r2SCAN on r2SCAN+rVV10 geometries gives a C atom (in C5HF6O2; bonded to 3 F and C; C-F 1.34 to 1.35 Å, C-C 1.55 Å) of reacted hexafluoroacetylacetone (enol) (split into C5HF6O2 (on Hf) and H (on O)) on HfO₂(-111) (monoclinic, clean surface) (areal coverage of 0.76 per square nanometer) (remark: other products may be lower) a Bader charge of C (ground state) of 1.86 e, a Bader charge of C (with the core hole, counting its charge) of 0.92 e and an adsorbate's gain of Bader electrons with the core hole (which overstates the charge transfer) of 0.12.